DFT results

Task: estimate the DFT-r2SCAN result for Pd₅AuTe (P4/mmm).
Answer: electron occupation of the 4d subshell per palladium atom 9.3, palladium 4d band centre (filled states only, Fermi level at zero) -2.54 eV, electron occupation of the 5d subshell per gold atom 9.7, gold 5d band centre (filled states only, Fermi level at zero) -3.77 eV, electron occupation of the 5s subshell per tellurium atom 1.7 and tellurium 5s band centre (filled states only, Fermi level at zero) -12.82 eV

Task: estimate the DFT-r2SCAN result for ordered Ba₀.₅Sr₀.₅Hg₂ (P6/mmm).
Answer: electron occupation of the 5p subshell per barium atom 6.0, barium 5p band centre (filled states only, Fermi level at zero) -14.34 eV, electron occupation of the 5d subshell per mercury atom 10 and mercury 5d band centre (filled states only, Fermi level at zero) -7.59 eV

Q: What does r²SCAN+rVV10 give for NiRhSe₄ (P2/m)?
A: The electron occupation of the 3d subshell per nickel atom is 8.6, the nickel 3d band centre (filled states only, Fermi level at zero) is -2.56 eV, the electron occupation of the 4d subshell per rhodium atom is 7.9, the rhodium 4d band centre (filled states only, Fermi level at zero) is -2.68 eV, the electron occupation of the 4p subshell per selenium atom is 4.3 and the selenium 4p band centre (filled states only, Fermi level at zero) is -3.46 eV.

Q: What does r²SCAN+rVV10 give for C5H5NO5S (P212121)?
A: The electron occupation of the 2p subshell per nitrogen atom is 3.5, the occupied N 2p band center relative to the valence band maximum is -3.40 eV, the electron occupation of the 3p subshell per sulfur atom is 1.3 and the occupied S 3p band center relative to the valence band maximum is -6.45 eV.

Task: estimate the DFT-r2SCAN result for NiAs-type NbS (P63/mmc).
Answer: electron occupation of the 4d subshell per niobium atom 4.4, niobium 4d band centre (filled states only, Fermi level at zero) -3.43 eV, electron occupation of the 3p subshell per sulfur atom 4.3 and sulfur 3p band centre (filled states only, Fermi level at zero) -6.13 eV

Task: estimate the DFT-r2SCAN result for NdCu₉Sn₄ (I4/mcm).
Answer: electron occupation of the 5d subshell per neodymium atom 2.4, neodymium 5d band centre (filled states only, Fermi level at zero) -2.46 eV, electron occupation of the 3d subshell per copper atom 9.8, copper 3d band centre (filled states only, Fermi level at zero) -3.52 eV, electron occupation of the 5s subshell per tin atom 1.5 and tin 5s band centre (filled states only, Fermi level at zero) -8.36 eV

Task: estimate the DFT-r2SCAN result for MoCrP (Pnma).
Answer: electron occupation of the 4d subshell per molybdenum atom 5.4, molybdenum 4d band centre (filled states only, Fermi level at zero) -3.16 eV, electron occupation of the 3d subshell per chromium atom 5.2, chromium 3d band centre (filled states only, Fermi level at zero) -2.49 eV, electron occupation of the 3p subshell per phosphorus atom 3.5 and phosphorus 3p band centre (filled states only, Fermi level at zero) -5.64 eV

Task: estimate the DFT-r2SCAN result for ZrMnAl (Amm2).
Answer: electron occupation of the 4d subshell per zirconium atom 3.2, zirconium 4d band centre (filled states only, Fermi level at zero) -1.70 eV, electron occupation of the 3d subshell per manganese atom 5.6, manganese 3d band centre (filled states only, Fermi level at zero) -2.93 eV, electron occupation of the 3p subshell per aluminum atom 2.5 and aluminum 3p band centre (filled states only, Fermi level at zero) -3.01 eV

Q: What does DFT-r2SCAN give for TlPaWO₆ (Imma)?
A: The electron occupation of the 5f subshell per protactinium atom is 1.5, the occupied Pa 5f band center relative to the valence band maximum is -1.83 eV, the electron occupation of the 5d subshell per tungsten atom is 3.0, the occupied W 5d band center relative to the valence band maximum is -4.27 eV, the electron occupation of the 2p subshell per oxygen atom is 4.7 and the occupied O 2p band center relative to the valence band maximum is -2.24 eV.

Q: What does DFT-r2SCAN give for BaIrGa₃ (Imma)?
A: The electron occupation of the 4p subshell per gallium atom is 2.3 and the gallium 4p band centre (filled states only, Fermi level at zero) is -3.41 eV.

Q: What does DFT-r2SCAN give for Y₂Pd₂In (P4/mbm)?
A: The electron occupation of the 5p subshell per indium atom is 2.3 and the indium 5p band centre (filled states only, Fermi level at zero) is -2.14 eV.

Q: What does DFT-r2SCAN give for scandium(III) tellurite (Pnma)?
A: The electron occupation of the 3d subshell per scandium atom is 1.1, the occupied Sc 3d band center relative to the valence band maximum is -3.33 eV, the electron occupation of the 5s subshell per tellurium atom is 1.4, the occupied Te 5s band center relative to the valence band maximum is -8.06 eV, the electron occupation of the 5p subshell per tellurium atom is 1.8 and the occupied Te 5p band center relative to the valence band maximum is -4.48 eV.

Q: What does DFT-r2SCAN give for ScRuGe (P6̄2m)?
A: The electron occupation of the 4p subshell per germanium atom is 3.0 and the germanium 4p band centre (filled states only, Fermi level at zero) is -3.35 eV.

Q: What does DFT-r2SCAN give for Pd₅InBi (P4/mmm)?
A: The electron occupation of the 6s subshell per bismuth atom is 1.7, the bismuth 6s band centre (filled states only, Fermi level at zero) is -11.69 eV, the electron occupation of the 6p subshell per bismuth atom is 3.2 and the bismuth 6p band centre (filled states only, Fermi level at zero) is -3.67 eV.

Task: estimate the DFT-r2SCAN result for PrDyCrN₄ (P2₁/m).
Answer: electron occupation of the 2p subshell per nitrogen atom 3.9 and occupied N 2p band center relative to the valence band maximum -2.34 eV

Task: estimate the DFT-r2SCAN result for Au₂SnSb (P4/mmm).
Answer: electron occupation of the 5d subshell per gold atom 9.6, gold 5d band centre (filled states only, Fermi level at zero) -4.88 eV, electron occupation of the 5s subshell per tin atom 1.8, tin 5s band centre (filled states only, Fermi level at zero) -7.04 eV, electron occupation of the 5p subshell per tin atom 2.5 and tin 5p band centre (filled states only, Fermi level at zero) -3.46 eV